Simulation summary

DFT-PBEsol run on ordered Ge0.5Si0.5O2 in Pc, (010) surface, t_film = 10.2 Å finished: E_vac − E_CBM = 4.41 eV
DFT (LDA) run on SnSi5 in P3m1, (11-20) surface, 6.0 Å film, hydrogen-capped finished: E_vac − E_CBM = 3.50 eV